First-principles data

| formula | symmetry | system | method | remark | result |
|---|---|---|---|---|---|
| Cd4ZnSe2Te3 | Imm2 | neutral Cd vacancy (site 4 of 4), 30-atom cell, from the pure elements | PET-OMat-S (machine-learned potential) | - | E_form 2.56 eV |
| monoclinic Cu₃MgSr₃ | P2₁/m | neutral copper vacancy (VCu) (9-fold site), relative to the pure elements, supercell of 28 atoms | GGA-PBEsol | - | E_form 0.16 eV |
| monoclinic Hg₃S₂Te | Cc | (010) surface plane, 13.0 Å thick film | MS-PBEl | - | electron affinity 4.70 eV |
| orthorhombic AuBr₃Fr₄ | Cmmm | neutral bromine-on-gold antisite (BrAu), relative to the pure elements, supercell of 32 atoms | SCAN+rVV10 | doubtful: it includes the strain energy of another functional's geometry | E_form -3.62 eV |
| WIr3 | Pm-3m | (111) surface, 6.7 Å film | SOGGA | - | electron work function 5.39 eV |
| monoclinic S₆Sn₅ | C2/m | (010) surface plane, 11.2 Å thick film | r²SCAN | - | E_vac − E_VBM 5.08 eV |
| tetragonal ordered Hf₀.₂Zr₀.₁Ti₀.₇Zn | I4mm | - | r²SCAN | - | crystallographic density Dx 7.450 g/cc; mean nearest-neighbour (NN) spacing 2.714 Å; lattice parameter a 4.482 Å; c-axis lattice parameter 31.88 Å; average distance between Zr and its 8 nearest neighbours 2.803 Å; average distance between Ti and its 8 nearest neighbours 2.719 Å |
| monoclinic GeSc₄Te₄ | C2/m | - | r²SCAN | - | atomic volume 27.0 Å³ per atom |